DFT results

| formula | symmetry | method | result | expt. |
|---|---|---|---|---|
| rhombohedral Y$_{2}$MoRu$_{3}$ | #166 | r2SCAN+rVV10 | crystallographic density D$_{x}$ 8.87 g/cm^3; decomposition energy (negative if stable) -22 meV/atom; cohesion energy 6.07 eV/atom; N(E$_{F}$) 0.66 per eV per atom | - |
| orthorhombic ZrIr | #63 | r2SCAN | crystallographic density D$_{x}$ 12.86 g/cm^3; decomposition energy (negative if stable) -124 meV/atom; cohesion energy 7.36 eV/atom; N(E$_{F}$) 0.33 per eV per atom | - |
| rhombohedral Li$_{8}$In$_{3}$ | #166 | r2SCAN+rVV10 | crystallographic density D$_{x}$ 3.32 g/cm^3; decomposition energy (negative if stable) 6 meV/atom; cohesion energy 2.19 eV/atom; N(E$_{F}$) 0.36 per eV per atom | - |
| Li2Ni7Ga3 | Fmmm | r2SCAN | crystallographic density D$_{x}$ 7.89 g/cm^3; decomposition energy (negative if stable) 6 meV/atom; cohesion energy 3.98 eV/atom; N(E$_{F}$) 0.40 per eV per atom | - |
| orthorhombic Sc$_{4}$BS$_{3}$ | #65 | r2SCAN | crystallographic density D$_{x}$ 3.46 g/cm^3; decomposition energy (negative if stable) 21 meV/atom; N(E$_{F}$) 0.23 per eV per atom | - |
| wolframite-type MnMoO$_{4}$ | #13 | r2SCAN+U | crystallographic density D$_{x}$ 5.20 g/cm^3; decomposition energy (negative if stable) -78 meV/atom | MnMoO4 (monoclinic, C2/m): density = 4.05 g/cm³ (298 K) |
| Li2ZnMnF6 | R-3 | r2SCAN | crystallographic density D$_{x}$ 3.71 g/cm^3; decomposition energy (negative if stable) 23 meV/atom; cohesion energy 4.20 eV/atom | - |
| orthorhombic CaAuGa | #62 | r2SCAN | crystallographic density D$_{x}$ 8.01 g/cm^3; decomposition energy (negative if stable) 7 meV/atom; cohesion energy 3.55 eV/atom; N(E$_{F}$) 0.41 per eV per atom | - |
| Mg3Pd4Bi | R-3m | PBEsol | crystallographic density D$_{x}$ 8.76 g/cm^3; decomposition energy (negative if stable) 22 meV/atom; N(E$_{F}$) 0.29 per eV per atom | - |
| tetragonal Ti$_{5}$Al$_{2}$Sn | #139 | r2SCAN | crystallographic density D$_{x}$ 5.03 g/cm^3; decomposition energy (negative if stable) 12 meV/atom; cohesion energy 4.61 eV/atom; N(E$_{F}$) 0.71 per eV per atom | - |
| rhombohedral LiCr(CO$_{3}$)$_{2}$ | #148 | r2SCAN+U | crystallographic density D$_{x}$ 3.29 g/cm^3; decomposition energy (negative if stable) -53 meV/atom | - |
| hexagonal BaCuAs | #194 | r2SCAN | crystallographic density D$_{x}$ 6.08 g/cm^3; decomposition energy (negative if stable) -38 meV/atom; cohesion energy 3.84 eV/atom; N(E$_{F}$) 0.06 per eV per atom | - |